DFT results

## In-Ga-Zn oxide (amorphous, 3:1:1 metal atomic ratio), O atom (of a hydroxyl; neighbours Zn at 1.94 Å (which has 4 O), In at 2.29 Å (5 O), In at 2.33 Å (6 O); H at 0.969 Å; 0.97 Å from the defect) at interstitial H (charge +1; as a hydroxyl; nearest metals Zn at 2.3 Å, Zn at 2.5 Å, In at 2.6 Å, In at 2.8 Å and In at 2.8 Å)
r2SCAN results
remark: not checked against measurements; a learned potential made the glass; includes a lasting rearrangement of the glass; without the cell's charged background, about 0.2 eV higher per unit of positive charge; with the core hole its sign may differ
initial-state ΔBE(O 1s) vs. the O mean in the defect-free film: 0.50 eV
initial-state chemical shift of the O 1s XPS binding energy from the same atom's defect-free value: 0.02 eV

## a-In-Zn-O (cation ratio In:Zn = 5:1), O atom (bonded to 1 In and 3 Zn; 3.23 Å from the defect) at interstitial H (charge +1; as a hydroxyl; nearest metals Zn at 2.4 Å, In at 2.7 Å, In at 2.8 Å, In at 3.0 Å and In at 3.5 Å)
r2SCAN results
remark: not checked against measurements; a learned potential made the glass; without the cell's charged background, about 0.2 eV higher per unit of positive charge; with the core hole its sign may differ
initial-state ΔBE(O 1s) vs. the O mean in the defect-free film: 0.10 eV
initial-state chemical shift of the O 1s XPS binding energy from the same atom's defect-free value: -0.38 eV

## In-Ga-Zn oxide (amorphous, 5:1:6 metal atomic ratio), O atom (bonded to 1 In and 3 Zn; 3.89 Å from the defect) at an O vacancy holding one H (charge -1; as H on metal; the missing O was bonded to 4 In; nearest metals In at 1.5 Å, In at 2.1 Å, In at 2.2 Å, In at 2.5 Å and Zn at 3.7 Å)
r2SCAN results
remark: not checked against measurements; a learned potential made the glass; it may ionize in a larger cell; metals trap two of the electrons, and in HSE06 such forms are almost never as stable as charge +1; without the cell's charged background, about 0.2 eV higher per unit of positive charge; with the core hole its sign may differ
initial-state ΔBE(O 1s) vs. the O mean in the defect-free film: 0.01 eV
initial-state chemical shift of the O 1s XPS binding energy from the same atom's defect-free value: -0.10 eV

## amorphous In-Zn oxide (In:Zn = 1:2), O atom (bonded to 1 In and 3 Zn; 2.74 Å from the defect) at interstitial H (charge -1; as H on metal; nearest metals Zn at 1.6 Å, Zn at 1.9 Å, In at 2.2 Å, Zn at 3.0 Å and In at 3.4 Å)
r2SCAN results
remark: not checked against measurements; a learned potential made the glass; usually not the lowest form at this charge; without the cell's charged background, about 0.2 eV higher per unit of positive charge; with the core hole its sign may differ
initial-state ΔBE(O 1s) vs. the O mean in the defect-free film: 0.03 eV
initial-state chemical shift of the O 1s XPS binding energy from the same atom's defect-free value: -0.09 eV